DFT results

compound & functional & remark & result \\
\hline
CH3CHCH2 adsorbed on Al/Sc-terminated Al3Sc(111) & rev-vdW-DF2 & - & ΔZPE_ads 0 eV; q_Bader(ads) -1.36 e; change in work function due to adsorption of one adsorbate per 1.16 nm² -0.36 eV; highest harmonic vibrational frequency of the adsorbate 2994 cm^-1 \\
Mo(N(CH3)2)4 adsorbed on Mo(111) & rev-vdW-DF2 & - & ΔZPE_ads 0.07 eV; q_Bader(ads) -0.76 e; change in work function due to adsorption of one adsorbate per 1.55 nm² -0.79 eV; highest harmonic vibrational frequency of the adsorbate 3155 cm^-1 \\
AlH2(EtCp) adsorbed on Al/Co-terminated CoAl(110) & rev-vdW-DF2 & some starts fell apart, so it may be short-lived & ΔZPE_ads -0.04 eV; q_Bader(ads) -0.61 e; change in work function due to adsorption of one adsorbate per 0.91 nm² -0.84 eV; highest harmonic vibrational frequency of the adsorbate 3037 cm^-1 \\
cyclo[C(CH2)CHCHCHCH] adsorbed on Pt(111) & rev-vdW-DF2 & - & ΔZPE_ads 0.04 eV; q_Bader(ads) 0.15 e; change in work function due to adsorption of one adsorbate per 1.29 nm² -1.13 eV; highest harmonic vibrational frequency of the adsorbate 3108 cm^-1 \\